Simulation summary

Crystal & Case & Theory & Remark & Quadrupole coupling C_Q of ¹⁷O [MHz] & Field-gradient asymmetry η \\
\hline
amorphous In-Ga-Zn oxide (In:Ga:Zn = 1:3:6) & O atom (bonded to 1 In, 1 Ga and 1 Zn at 1.82 to 2.12 Å) (the higher in coupling of 2 such), defect-free, quenched sample 8 & DFT-r2SCAN & such values missed their lab check; a learned potential made the glass & 3.94 & 0.38 \\